First-principles data

Calculations on a Ge dangling bond (backed by three Ge) near the interface of SiO2 on Ge(001) (0.7 Å into the Ge from interface 1, total charge 0, reaction: Ge• + HF → Ge-F + H) with DFT (r2SCAN) (remark: one path at one site in one model; an end point may not be fully relaxed; not checked against measurements) yield a ΔE_rxn (separated reactants → separated products) of 1.31 eV. Calculations on near-interface Si dangling bond (back bonds: 2 Si, 1 O) in Al2O3 on Si(001) (0.6 Å into the Si from interface 1, the upper (001) face of Si against Al2O3, total charge 0, reaction: Si• + HCl → Si-Cl + H) with hybrid DFT (HSE06) (remark: one path at one site in one model; not checked against measurements) yield a ΔE_rxn (separated reactants → separated products) of 1.08 eV. With hybrid DFT (HSE06), we obtain for near-interface Si dangling bond (back bonds: 2 Si, 1 O) in HfSiO4 on Si(001) (0.7 Å into the Si from interface 1, the upper (001) face of Si against HfSiO4, total charge 0, reaction: Si• + HF → Si-F + H) (remark: one path at one site in one model; not checked against measurements) a ΔE_rxn (separated reactants → separated products) of -0.08 eV.